First-principles data

When the Ru_Si substitutional defect at the (114) symmetric [11̄0]-tilt grain boundary in C11b MoSi₂ (1 solute atom per 0.81 nm²) is calculated with PBEsol (remark: not checked against measurements), the minimum segregation energy over all sites, relative to a substitutional site in bulk MoSi₂ (negative if bound) is -3.85 eV.